ScF3(100) at its sixfold site, ligand transfer F* + TiCl4 → Cl* + TiFCl3, which hands Cl to a top Sc atom (originally bonded to 6 F), 1.62 nm² cell by rev-vdW-DF2//r2SCAN+rVV10 (remark: r2SCAN+rVV10 missed its lab check on barriers; a higher saddle may lie on the way; a lower path may exist; a more strongly bound state lies off this path) -> overall activation energy with desorption included, taken as the largest climb from any state to a later one 1.16 eV
outward migration of S at the Si-terminated (011) surface of MnP-type RhSi, b < a < c, S coverage 1.3 nm⁻², from the lowest-energy site at 2.15–4.3 Å depth to that at ≤ 2.15 Å by BEEF-vdW on rescaled rev-vdW-DF2 geometries (remark: not checked against measurements; a whole plane shifted sideways, so it may depend on the slab's size; a lower route may have been missed; the saddle leads to a state with a displaced host atom) -> energy barrier for the entire pathway, neglecting zero-point vibrational energy 1.66 eV
fluorinated hexagonal wurtzite (P6_3mc) ZnO(10-10) with 11.9 F/nm², ligand transfer F* + TaCl5 → Cl* + TaFCl4, which hands Cl to a top Zn atom (originally bonded to 4 F and 1 O), periodic surface cell, 1.34 nm² in area by rev-vdW-DF2//r2SCAN+rVV10 (remark: r2SCAN+rVV10 missed its lab check on barriers; a higher saddle may lie on the way; a lower path may exist; a more strongly bound state lies off this path; the surface is metastable, as it has a lower form) -> overall activation energy with desorption included, taken as the largest climb from any state to a later one 0.80 eV
N diffusion into the stepped Mo(321) surface, N overlayer of areal density 5.4 nm⁻² (3 atoms per cell), most weakly held atom penetrating from its optimal site no more than 2.15 Å beneath the surface to its optimal site 2.15 to 4.3 Å beneath it, remainder left adsorbed by rev-vdW-DF2 (remark: not checked against measurements) -> energy barrier for the entire pathway, neglecting zero-point vibrational energy 1.62 eV, zero-point vibrational energy (ZPVE) correction to the barrier height -0.02 eV, frequency factor at 300 °C 7.6e+12 s⁻¹